Computed values

[HSE06] InGaZnO4 (P2/m), pair made of an Al substitutional on Ga and a Li substitutional on Zn, ordered cations, spin moment of 2 μB in the +1 charge state and 1 μB in the 0 charge state (remark: the pair isn't bound at some charges; such energies were too low in their lab check): vertical emission energy for radiative electron capture at charge state +1 = 1.64 eV, E_opt (vertical), hole photoionization to the valence band from charge +1 = 1.38 eV
[r2SCAN] monoclinic HfO2 (P21/c), pair made of a C substitutional on O and a Sn substitutional on Hf, on O bonded to 4 Hf at 2.20 Å on average, magnetization 1 μB per cell at charge -1 and 0 μB per cell at charge -2 (remark: one charge is never the lowest (negative U); such energies were too low in their lab check): vertical emission energy for radiative electron capture at charge state -1 = 1.34 eV, vertical optical ionization energy, electron to the conduction band, initial charge state -2 = 3.18 eV
[r2SCAN] diamond cubic Si (Fd-3m), Al on Si's site next to S on Si's site, net spin 0 μB at charge +1 and 1 μB at charge 0 (remark: such energies were too low in their lab check): vertical emission energy for radiative electron capture at charge state +1 = 0.15 eV, vertical optical ionization energy, electron to the conduction band, initial charge state 0 = 0.36 eV, vertical emission energy for recombination of a valence band hole with the defect in charge state 0 = 0.41 eV, E_opt (vertical), hole photoionization to the valence band from charge +1 = 0.62 eV
[DD-r²SCAN] 4H-SiC (P63mc), pair made of a Mg substitutional on Si and a Mg substitutional on Si, Si_k–Si_k site pair, M(q = -2) = 2 μ_B, M(q = -3) = 1 μ_B (remark: the spin is unsure; the pair isn't bound at some charges; such values missed their lab check): vertical emission energy for radiative electron capture at charge state -2 = 1.52 eV, vertical optical ionization energy, electron to the conduction band, initial charge state -3 = 2.19 eV, vertical emission energy for recombination of a valence band hole with the defect in charge state -3 = 1.31 eV, E_opt (vertical), hole photoionization to the valence band from charge -2 = 1.98 eV
[DD-r²SCAN] ZB GaAs, pair made of a Se substitutional on As and H in an interstitial position, μ_tot(q = +2) = 0 μB, μ_tot(q = +1) = 1 μB, q = +1 in a metastable atomic configuration (remark: one charge is never the lowest (negative U); the pair isn't bound at some charges; such values missed their lab check): vertical emission energy for radiative electron capture at charge state +2 = 0.14 eV, vertical optical ionization energy, electron to the conduction band, initial charge state +1 = 0.82 eV, vertical emission energy for recombination of a valence band hole with the defect in charge state +1 = 0.53 eV, E_opt (vertical), hole photoionization to the valence band from charge +2 = 1.21 eV
[r2SCAN] α-Al2O3 (R-3c), pair made of a F substitutional on O and an O vacancy defect, μ_tot(q = +3) = 0 μB, μ_tot(q = +2) = 1 μB, q = +3 in a metastable atomic configuration (remark: the pair isn't bound at some charges; such energies were too low in their lab check): vertical emission energy for radiative electron capture at charge state +3 = 3.41 eV, vertical optical ionization energy, electron to the conduction band, initial charge state +2 = 6.50 eV, vertical emission energy for recombination of a valence band hole with the defect in charge state +2 = 0.65 eV, E_opt (vertical), hole photoionization to the valence band from charge +3 = 3.74 eV
[HISS] wurtzite GaN (P63mc), pair made of a Sn substitutional on Ga and H in an interstitial position, μ_tot(q = +1) = 1 μB, μ_tot(q = 0) = 0 μB, q = 0 in a metastable atomic configuration (remark: one charge is never the lowest (negative U); such values missed their lab check): vertical emission energy for radiative electron capture at charge state +1 = 0.59 eV, vertical optical ionization energy, electron to the conduction band, initial charge state 0 = 2.38 eV, vertical emission energy for recombination of a valence band hole with the defect in charge state 0 = 1.68 eV, E_opt (vertical), hole photoionization to the valence band from charge +1 = 3.47 eV
[HSE06] wurtzite ZnO (P63mc), Mo on Zn's site, net spin 0 μB at charge +4 and 1 μB at charge +3 (remark: an unsure charge correction; such energies were too low in their lab check): vertical emission energy for radiative electron capture at charge state +4 = 0.96 eV, E_opt (vertical), hole photoionization to the valence band from charge +4 = 1.58 eV